Crystal, Case, Theory, Remark, Result
"Hf0.5Zr0.5O2:Ca (Pca2₁, 6.25% cation-site substitution, 3.12% of O sites vacant for charge balance)", "uniform switching with polar-spacer interchange, (001) film, ε_biax = -2%, one quasirandom Hf15Zr15Ca2O62 cell", LDA, not checked against measurements, "ferroelectric switching energy barrier 58.8 meV per formula unit; energy of the switched state relative to the initial state, with the dopant sites unchanged 57.5 meV per formula unit; spontaneous polarization P_s (half the switched charge along c) 50.1 μC cm⁻²"
"yttrium-substituted HfO2 in the ferroelectric o-phase (Pca21) with a cation doping level of 12.5%, a compensating vacancy concentration of 3.12% of O sites and sequential dopant filling of adjacent (001) cation layers", "free of stress, Hf28Y4O62 per cell, easiest unconstrained route found for 180° polarization switching in 32 formula units", r2SCAN+rVV10, not checked against measurements; a more distorted form of the stress-free polar phase is lower, ferroelectric switching energy barrier 20.1 meV per formula unit
polar orthorhombic (Pca21) Hf0.5Zr0.5O2 with Ge on 3.12% of the cation sites and Ti on 3.12% of the cation sites, "σ = 0, Hf15Zr15GeTiO64 SQS (one configuration), homogeneous P reversal through P4_2/nmc", r2SCAN+rVV10, not checked against measurements, "ferroelectric switching energy barrier 39.4 meV per formula unit; energy of the switched state relative to the initial state, with the dopant sites unchanged 3.4 meV per formula unit; spontaneous polarization P_s (half the switched charge along c) 49.3 μC cm⁻²"
"polar orthorhombic Hf0.5Zr0.5O2 (Pca2₁) with C on 1.56% of anion sites, charge-compensated by vacancies on 1.56% of O sites", "zero stress, one Hf16Zr16CO62 SQS supercell, coherent switching, oxygen moving across the cation planes, Pbcm pathway", GGA-PBEsol, not checked against measurements, "ferroelectric switching energy barrier 172.9 meV per formula unit; energy of the switched state relative to the initial state, with the dopant sites unchanged -3.1 meV per formula unit; spontaneous polarization P_s (half the switched charge along c) 73.7 μC cm⁻²"
wurtzite AlN with B on 12.5% of the cation sites and La on 12.5% of the cation sites, "stress-free, one quasi-random Al36B6La6N48 cell, lowest unconstrained path found for polarization reversal in 48 formula units", GGA-PBEsol, not checked against measurements, ferroelectric switching energy barrier 31.8 meV per formula unit
polar orthorhombic (Pca21) Hf0.5Zr0.5O2 with uncompensated vacancies on 1.56% of the O sites, "(001) film at 0% biaxial strain, one quasi-random Hf16Zr16O63 cell, uniform polarization reversal through the tetragonal structure", r2SCAN+rVV10, not checked against measurements, "ferroelectric switching energy barrier 63.3 meV per formula unit; energy of the switched state relative to the initial state, with the dopant sites unchanged -0.2 meV per formula unit; spontaneous polarization P_s (half the switched charge along c) 54.8 μC cm⁻²"
polar orthorhombic (Pca21) Hf0.5Zr0.5O2 with N on 3.12% of the anion sites and compensating vacancies on 1.56% of the O sites, "(001) film at -2% biaxial strain, one quasi-random Hf16Zr16O61N2 cell, uniform polarization reversal with the polar and spacer layers swapping roles", GGA-PBEsol, not checked against measurements, "ferroelectric switching energy barrier 67.6 meV per formula unit; energy of the switched state relative to the initial state, with the dopant sites unchanged 40.8 meV per formula unit; spontaneous polarization P_s (half the switched charge along c) 57.8 μC cm⁻²"
wurtzite GaN with 16.7% Ca and 8.33% Nb on the cation sublattice, "unstressed, one Ga36Ca8Nb4N48 SQS, +P to −P along the lowest unconstrained path located, 48 f.u. switched", r2SCAN+rVV10, not checked against measurements, ferroelectric switching energy barrier 85.1 meV per formula unit
"Hf0.5Zr0.5O2:Ga (Pca2₁, 12.5% cation-site substitution, 3.12% of O sites vacant for charge balance)", "uniform switching with polar-spacer interchange, (001) film, ε_biax = -2%, one quasirandom Hf14Zr14Ga4O62 cell", GGA-PBEsol, not checked against measurements, "ferroelectric switching energy barrier 47.6 meV per formula unit; energy of the switched state relative to the initial state, with the dopant sites unchanged 46.4 meV per formula unit; spontaneous polarization P_s (half the switched charge along c) 46.0 μC cm⁻²"
polar orthorhombic (Pca21) ZrO2 with Nd on 6.25% of the cation sites and compensating vacancies on 1.56% of the O sites, "(111) film at -2% biaxial strain, one quasi-random Zr30Nd2O63 cell, lowest unconstrained path found for polarization reversal in 32 formula units", r2SCAN+rVV10, not checked against measurements, ferroelectric switching energy barrier 28.1 meV per formula unit
"ZrO2, polar orthorhombic phase (Pca21)", "(101) film, +2% biaxial strain, lowest-barrier unconstrained switching path found, 32 f.u.", HSE06 on r2SCAN+rVV10 geometries, not checked against measurements; its saddle is one of uniform reversal, ferroelectric switching energy barrier 23.3 meV per formula unit
wurtzite ZnO containing 25 at.% calcium relative to total cations, "uniform switching path through layered-hexagonal, (0001) film, ε_biax = +1%, one quasirandom Zn36Ca12O48 cell", GGA-PBEsol, not checked against measurements, "ferroelectric switching energy barrier 130.9 meV per formula unit; energy of the switched state relative to the initial state, with the dopant sites unchanged 4.6 meV per formula unit; spontaneous polarization P_s (half the switched charge along c) 66.9 μC cm⁻²"